First-principles data

Q: What does PET-OMat-S (machine-learned potential) give for Nb$_{3}$W$_{4}$Mo (Cmm2) (+2% biaxial strain in the (001) plane)?
A: The elastic strain energy is 14.03 meV/atom and the mean in-plane stress (negative in compression) is 6.325 GPa.

Task: estimate the PET-MAD-S 1.6 (machine-learned potential) result for Pb$_{2}$ZrTiO$_{6}$ (I4mm) (-1.6% biaxial strain in the (001) plane).
Answer: elastic strain energy 4.152 meV/atom and mean in-plane stress (negative in compression) -2.663 GPa

Task: estimate the DFT-LDA result for Rb3TaO8 (I-42m) (+2.4% uniaxial strain along [100], other dimensions held).
Answer: elastic strain energy 2.043 meV/atom and uniaxial stress σ (positive in tension) 2.183 GPa

Q: What does GFN1-xTB (tight binding) give for InGa$_{2}$AlAs$_{4}$ (R3m) (-3% uniaxial strain along [0001])?
A: The elastic strain energy is 5.404 meV/atom and the uniaxial stress σ (positive in tension) is -2.415 GPa.

Q: What does MACE-MPA-0 (machine-learned potential) give for Th2CeO6 (Immm) (+0.8% uniaxial strain along [001])?
A: The elastic strain energy is 0.540 meV/atom and the uniaxial stress σ (positive in tension) is 1.494 GPa.

Q: What does DFT (PBE) give for SnGeTe$_{2}$ (P4/mmm) (+3% biaxial strain in the (001) plane, other dimensions held)?
A: The elastic strain energy is 18.85 meV/atom and the mean in-plane stress (negative in compression) is 3.195 GPa.

Task: estimate the SevenNet-0 (machine-learned potential) result for RhPtO$_{4}$ (Pmmm) (+2.4% biaxial strain in the (001) plane, other dimensions held).
Answer: elastic strain energy 23.01 meV/atom and mean in-plane stress (negative in compression) 13.13 GPa

Task: estimate the MACE-MPA-0 (machine-learned potential) result for TiNiSi$_{2}$ (P4/mmm) (+1% uniaxial strain along [001]).
Answer: elastic strain energy 0.630 meV/atom and uniaxial stress σ (positive in tension) 1.628 GPa

Task: estimate the PET-OMAD-S (machine-learned potential) result for AgAl$_{3}$ (P4/mmm) (-2% biaxial strain in the (001) plane).
Answer: elastic strain energy 7.565 meV/atom and mean in-plane stress (negative in compression) -3.816 GPa

Task: estimate the PET-MAD-S 1.6 (machine-learned potential) result for AlN (+2% uniaxial strain along [11-20]).
Answer: elastic strain energy 4.219 meV/atom and uniaxial stress σ (positive in tension) 6.337 GPa

Q: What does DFT (PBEsol) give for Sn2Ge3Se3Te2 (R3m) (-1.2% uniaxial strain along [010])?
A: The elastic strain energy is 0.795 meV/atom and the uniaxial stress σ (positive in tension) is -0.803 GPa.

Task: estimate the MACE-MPA-0 (machine-learned potential) result for CoNi$_{4}$Si$_{10}$ (C2/m) (-1.5% uniaxial strain along [010]).
Answer: elastic strain energy 1.530 meV/atom and uniaxial stress σ (positive in tension) -2.435 GPa

Task: estimate the SevenNet-0 (machine-learned potential) result for Fe$_{2}$Co$_{3}$Ag$_{3}$ (P4mm) (-1.2% uniaxial strain along [100]).
Answer: elastic strain energy 0.344 meV/atom and uniaxial stress σ (positive in tension) -0.648 GPa

Task: estimate the rev-vdW-DF2 result for trigonal Ge$_{2}$Bi$_{2}$Te$_{5}$ (-0.5% biaxial strain in the (0001) plane).
Answer: elastic strain energy 0.385 meV/atom and mean in-plane stress (negative in compression) -0.366 GPa

Q: What does spline MEAM (force field) give for open-framework Si (Si24) (+3% biaxial strain in the (100) plane)?
A: The elastic strain energy is 22.42 meV/atom and the mean in-plane stress (negative in compression) is 4.092 GPa.

Q: What does r2SCAN+D3(BJ) give for Nb$_{2}$WMoS$_{8}$ (P3m1) (+3% biaxial strain in the (0001) plane, other dimensions held)?
A: The elastic strain energy is 26.77 meV/atom and the mean in-plane stress (negative in compression) is 7.512 GPa.

Task: estimate the DFT (PBE) result for NaC (I4$_{1}$/acd) (+2.25% biaxial strain in the (001) plane).
Answer: elastic strain energy 3.473 meV/atom and mean in-plane stress (negative in compression) 1.378 GPa

Q: What does CHGNet 0.3.0 (machine-learned potential) give for TiMoN$_{2}$ (P-6m2) (+1.6% biaxial strain in the (0001) plane, other dimensions held)?
A: The elastic strain energy is 7.683 meV/atom and the mean in-plane stress (negative in compression) is 7.334 GPa.

Q: What does PET-MAD-S 1.6 (machine-learned potential) give for rutile TiO$_{2}$ (+1.5% biaxial strain in the (110) plane)?
A: The elastic strain energy is 8.142 meV/atom and the mean in-plane stress (negative in compression) is 8.185 GPa.

Task: estimate the DFT (PBEsol) result for Bi$_{4}$AsO$_{4}$I (C2/m) (+1.5% uniaxial strain along [001]).
Answer: elastic strain energy 1.135 meV/atom and uniaxial stress σ (positive in tension) 1.206 GPa

Q: What does SevenNet-0 (machine-learned potential) give for HgZnSe$_{2}$ (P3m1) (+1.6% biaxial strain in the (0001) plane)?
A: The elastic strain energy is 3.312 meV/atom and the mean in-plane stress (negative in compression) is 1.204 GPa.

Task: estimate the PBE+D3(BJ) result for In$_{5}$PAs$_{4}$ (I-4) (-3% uniaxial strain along [100]).
Answer: elastic strain energy 3.950 meV/atom and uniaxial stress σ (positive in tension) -1.477 GPa

Task: estimate the MACE-MPA-0 (machine-learned potential) result for Cr$_{2}$ZrTiN$_{4}$ (Pmm2) (+1% uniaxial strain along [010]).
Answer: elastic strain energy 0.939 meV/atom and uniaxial stress σ (positive in tension) 3.053 GPa

Task: estimate the PET-OMAD-S (machine-learned potential) result for SnSiGe$_{2}$ (P3m1) (+1% biaxial strain in the (0001) plane).
Answer: elastic strain energy 1.982 meV/atom and mean in-plane stress (negative in compression) 1.257 GPa

Q: What does PET-OMat-S (machine-learned potential) give for C14 TiZn$_{2}$ (-1.5% biaxial strain in the (0001) plane)?
A: The elastic strain energy is 4.449 meV/atom and the mean in-plane stress (negative in compression) is -3.231 GPa.

Q: What does PET-OMat-S (machine-learned potential) give for AlSiGeTaO$_{8}$ (I-4m2) (-0.5% biaxial strain in the (001) plane)?
A: The elastic strain energy is 0.640 meV/atom and the mean in-plane stress (negative in compression) is -2.022 GPa.

Task: estimate the Tersoff (force field) result for zincblende SiC (+1% biaxial strain in the (111) plane).
Answer: elastic strain energy 3.556 meV/atom and mean in-plane stress (negative in compression) 5.722 GPa

Q: What does PET-MAD-S 1.6 (machine-learned potential) give for Hf$_{2}$S (P6$_{3}$/mmc) (+1.5% biaxial strain in the (11-20) plane, other dimensions held)?
A: The elastic strain energy is 8.058 meV/atom and the mean in-plane stress (negative in compression) is 4.350 GPa.

Q: What does DFT (PBEsol) give for cubic perovskite CsCdF3 (Pm-3m) (+1% biaxial strain in the (001) plane)?
A: The elastic strain energy is 0.976 meV/atom and the mean in-plane stress (negative in compression) is 1.166 GPa.

Task: estimate the PET-OMat-S+D3(BJ) (machine-learned potential) result for InGaSe2 (R3m) (+1% biaxial strain in the (0001) plane).
Answer: elastic strain energy 1.485 meV/atom and mean in-plane stress (negative in compression) 0.869 GPa

Task: estimate the GFN1-xTB (tight binding) result for Ti$_{5}$HfCN$_{5}$ (Cm) (-0.5% uniaxial strain along [100]).
Answer: elastic strain energy 0.177 meV/atom and uniaxial stress σ (positive in tension) -1.509 GPa

Task: estimate the DFT (PBE) result for a freestanding sheet of Sb$_{2}$SeTe$_{2}$ (+2% biaxial strain in its plane).
Answer: elastic strain energy 5.668 meV/atom and average in-plane stress (tensile positive) 1.441 N/m